At the PBE level, Pb₅STe₄ (I4/mmm) ((001) biaxial strain, ε = +0.75%) shows an energy relative to the unstrained structure of 1.234 meV per atom and an average in-plane stress (tensile positive) of 0.781 GPa.
According to PBEsol, ScAlN2 (P3m1) has a V/N of 12.3 Å3/atom.
According to LDA, TiH2Br2 (Cmmm) has a V/N of 20.8 Å3/atom.
At the GW (G₀W₀@PBE) level, cubic cadmium sulfide (F4̄3m) shows a calculated bandgap of 1.88 eV. Experimentally, it has a band gap of 2.4 eV (zincblende, 300 K, direct).
At the rSCAN level, Bi₂TiAlO₆ (I4/m) (remark: doubtful) shows an electronic density of states near the Fermi level (within about 0.2 eV) of 0.337 states/eV per atom.
At the PBEsol level, Ti3Mo3SiGe2 (P-62m) shows a Fermi-level density of states of 0.836 states/eV per atom.
According to PBE, Hf₃ZrO₈ (Amm2) (uniaxial strain ε = +1% along [001]) has a d_max from O to its first coordination shell of 2.076 Å and a mean transverse strain ε_trans of -0.093 %.
At the r²SCAN level, BaSrRuPbO₆ (I4̄) (remark: doubtful: it includes the strain energy of another functional's geometry) shows a heat of formation of -1.98 eV/atom.
According to PET-OMat-S+D3(BJ) (machine-learned potential), elpasolite cesium sodium yttrium chloride has a B0 of 20 GPa.
According to HSE06, Al4TeSeS2 (P3m1) (+3% uniaxial strain along [11-20]) has a calculated minimum direct band gap of 1.728 eV.
According to PBEsol, CoAlO₃ (R3̄) (at p = 6 GPa) has a V/N of 8.3 Å3/atom.
According to PBEsol, cadmium metagermanate (R3̄c) ((0001) biaxial strain, ε = +1%) (remark: doubtful) has a static dielectric constant ε0 of 46.7.
At the optB88-vdW level, NbMoS₂Se₂ (P3m1) shows an electronic density of states near the Fermi level (within about 0.2 eV) of 0.477 states/eV per atom.
At the HSE06@PBE level, GaAlN₂ (P3m1) shows a calculated minimum direct band gap of 3.709 eV.
At the r2SCAN+D3(BJ) level, trigonal selenium ((0001) biaxial strain, ε = +0.8%) shows an effective mass of electrons of 0.22 m0.
According to PBEsol, GaAl₃P₃As (R3m) (uniaxial strain ε = +2% along [0001]) has a mean transverse strain ε_trans of -0.402 %.